Calculated properties

gaseous GaMeBr⁻, singlet, anion of: bromo(methyl)gallium by ωB97X-D3(BJ) => zero-point energy 0.944 eV, lowest harmonic wavenumber 104 cm-1, highest harmonic wavenumber 3092 cm-1
gaseous In(OEt)3⁺, doublet, cation of: triethoxoindium by ωB97X-D3(BJ) => zero-point energy 5.663 eV